Computed values

Within GGA-PBEsol, Sr2HfPtO6 [No. 12] (at a pressure of 20 GPa) is found to have an average electron effective mass of 0.48 m_0.
MgIn2SiN4 [No. 121] (under biaxial strain of +0.8% in the (001) plane) was studied in MS0, where its average electron effective mass equals 0.19 m_0.